DFT results

| Formula | Symmetry | System | Theory | Remark | Result |
|---|---|---|---|---|---|
| wurtzstannite Cu2ZnSiSe4 | - | Bi on the Si site, site fraction 1/4 | SevenNet-l3i5 (machine-learned potential) | - | ΔE_sub 0.91 eV |
| MgPt3Ga3 | R-3 | - | r2SCAN+SOC | - | average DOS within approximately ±0.4 eV of the Fermi level 0.244 states/eV per atom |
| Fe6GeSi | P4/mmm | neutral Ge vacancy defect, 32-atom host supercell, chemical potentials taken from the elemental phases | SCAN+rVV10 | doubtful: it includes the strain energy of another functional's geometry | E_form 2.08 eV |
| LiNbO3-type MgTiO3 | - | (11-20)-oriented surface, film thickness 10.1 Å | DFT-LDA | - | ionisation energy 7.30 eV |
| WMo8Pt3 | P2/m | neutral antisite Pt on the Mo sublattice (site 5 of 5), cell size N_atoms = 24 | v2-sregTM | - | average DOS within approximately ±0.4 eV of the Fermi level 0.788 states/eV per atom |
| TaWS2Se2 | Cm | - | DFT-LDA | doubtful: it includes the strain energy of another functional's geometry | formation energy -0.90 eV/atom |
| Cs2TiClBr5 | I4mm | (100) surface, 3.7 Å film | r2SCAN+SOC | doubtful: it includes the strain energy of another functional's geometry | surface energy γ 0.13 J/m^2 |
| Ti2NbP | Cmcm | - | r2SCAN+D3(BJ) | - | mean atomic volume 15.3 Å³ per atom |
| TiHfPt2Se8 | P2/m | - | r2SCAN-L | doubtful: it includes the strain energy of another functional's geometry | formation energy -0.81 eV/atom |
| SrMg6Al2 | P4/mmm | - | GGA-PBEsol | - | elastic stiffness constant C33 49.71 GPa; elastic stiffness constant C44 30.82 GPa; Poisson's ratio (Voigt–Reuss–Hill average) 0.271; polycrystalline longitudinal elastic wave velocity v_l 5.560 km/s; transverse wave speed c_T in a polycrystalline solid 3.114 km/s; elastic Debye temperature θ_D 357.8 K |
| Sr3Au2In7 | C2/m | (100)-oriented surface, film thickness 5.0 Å | r²SCAN | - | average DOS within approximately ±0.2 eV of the Fermi level 0.626 states/eV per atom |
| In2Sb2TeS5 | Cm | - | DFT-LDA | - | formation energy -0.45 eV/atom |
| Hf6CoIn2 | P-62m | - | PET-OMat-S (machine-learned potential) | - | elastic stiffness constant C44 65.28 GPa; maximum phonon frequency at Γ (simulation cell) 217.7 cm^-1; Poisson's ratio (Voigt–Reuss–Hill average) 0.289; polycrystalline longitudinal elastic wave velocity v_l 3.762 km/s; transverse wave speed c_T in a polycrystalline solid 2.049 km/s; elastic Debye temperature θ_D 247.0 K |
| PtPd3 | P-6m2 | (11-20) surface, 6.8 Å film | r²SCAN | - | average DOS within approximately ±0.2 eV of the Fermi level 1.779 states/eV per atom |
| La2NiAl4Ge2 | I4/mmm | (100)-oriented surface, film thickness 6.3 Å | DFT-LDA | - | workfunction 3.72 eV |
| CaCuPtGe2 | I-4m2 | - | GGA-PBEsol | - | average DOS within approximately ±0.2 eV of the Fermi level 0.455 states/eV per atom; G_VRH 28.43 GPa; Young's modulus E in the Hill approximation 77.79 GPa; elastic stiffness constant C11 149.2 GPa; elastic stiffness constant C12 48.52 GPa; elastic stiffness constant C13 85.26 GPa |
| Ag4Au5Cu | P2/m | - | MS-B86bl | doubtful: it includes the strain energy of another functional's geometry | formation energy -0.05 eV/atom |
| TaWSi | Pnma | Mo on the Ta site, site fraction 1/8 | r²SCAN | - | unit-cell parameter a 6.801 Å; length of lattice vector b 3.363 Å; c-axis lattice parameter 8.033 Å; average distance from the dopant site to its 15 nearest neighbors 2.979 Å; relative change in mean atomic volume -0.497 % |
| Ag2CuVTe4 | P-42m | neutral Cu-on-Ag antisite, 32-atom cell, from the pure elements | GGA-PBEsol | - | E_form -0.17 eV |
| Hf5S7Se3 | Cm | ultrathin sheet, 1-layer slab | GGA-PBEsol | - | ionisation energy 6.00 eV |
| In6Te2SeS12 | I4/m | - | r²SCAN | - | effective mass of electrons 0.32 mₑ |
| gamma2-Mn5Al8 | R3m | Co substituting for Mn (next to 6 Al and 6 Mn), 1 in 10 | HSE | doubtful | ΔE_sub -0.87 eV |
| Ba2LiAg3In4 | P-4m2 | - | r²SCAN | - | average DOS within approximately ±0.4 eV of the Fermi level 0.635 states/eV per atom |
| CaBi2O4 | R-3m | ultrathin sheet, 1-layer slab | DFT-LDA | doubtful | hole eff. mass (directional harmonic avg.) 2.468 mₑ |